DFT results

Calculations on the (10-10) surface of PbSe (lead selenide) (P63/mmc, #194) (14.6 Å thick layer) with DFT-PBEsol yield an IP of 4.49 eV.

Calculations on the (010) surface of TlCdSb (Pnma, #62) (9.9 Å thick layer) with DFT-HSE06 yield an IP of 4.31 eV.

Calculations on the (100) surface of CsLi2Sb (Pmmn, #59) (4.8 Å thick layer) with DFT-HSE06 yield an IP of 2.99 eV.

Calculations on the (11-20) surface of Ga5PAs3Sb (R3m, #160) (8.1 Å thick layer) with DFT-PBEsol yield an IP of 4.91 eV.

Calculations on a neutral vacancy on the tellurium sublattice (site 2 of 3) in a sheet of Sb6STe8 (30-site supercell) with HLE17 (remark: doubtful) yield an IP of 6.36 eV.

With DFT-HSE06, we obtain for the (11-20) surface of Sn3P4 (R-3m) (8.2 Å film) an IP of 4.91 eV.

Experiment gives ZnTe (F-43m) an ionisation energy of 5.79 eV. Calculations on a two-dimensional (2D) nanosheet of ZnTe (zinc telluride) (R-3m, #166) (layer number N = 1) with HSE06+D3 yield an IP of 5.60 eV.

With HSE12, we obtain for a sheet of Hf2SnSe6 (P-31m) (4 layers) an IP of 6.51 eV.